First-principles data

Sb on Se's site in free-standing monolayer PdSe2 (pentagonal); HSE06 (remark: a hybrid suits the metal reservoir poorly; not checked against measurements); formation enthalpy of the neutral defect relative to solid Sb and solid Se: 0.91 eV